Computed values

Li2NbBiO6 (R3), -2.4% strain along the [1-100] axis, no transverse cell relaxation
functional: PBEsol
remark: doubtful
directionally averaged hole effective mass (harmonic mean): 1.686 m_0

Fe5B2Si (I4/mcm)
functional: r²SCAN
density of states N(E) averaged over approximately E_F ± 0.4 eV: 0.537 states/eV per atom
spin polarization near E_F: -39.40 %
maximum local spin moment: 2.587 μB

IrPt2Ni5Si8 (Pm), -1.2% equibiaxial strain in (001)
functional: r²SCAN+rVV10
mean atomic volume: 12.7 Å³/atom

ordered Ga0.4In0.2Al0.4N (R3m), -1% equibiaxial strain in (0001)
functional: SevenNet-l3i5 (machine-learned potential)
mean atomic volume: 9.7 Å³/atom

Rh2CoPtAl4 (Cmmm)
functional: MACE-MPA-0 (machine-learned potential)
bulk modulus B: 195 GPa

ordered AlAs0.75Sb0.25 (Amm2)
functional: PBE
ΔH_f: -0.38 eV atom⁻¹

La2ZnZrO6 (Fm-3m)
functional: MACE-MPA-0 (machine-learned potential)
ΔH_f: -2.94 eV atom⁻¹

Si2CGe (R3m), ε_[0001] = +0.5%, uniaxial
functional: PBEsol
calculated VBM–CBM gap: 0.00 eV